O-vacancy defect near the Hf0.5Zr0.5O2(100) (orthorhombic)/Al2O3 (amorphous) interface, depth 2.1 Å into o-Hf0.5Zr0.5O2 measured from interface 2, 1 Hf + 2 Zr coordination; HISS (remark: one site in one model; shallow levels aren't counted); stable charge state with the Fermi level at the VBM of orthorhombic Hf0.5Zr0.5O2 2 e; stable charge state with the Fermi level at the CBM of orthorhombic Hf0.5Zr0.5O2 -2 e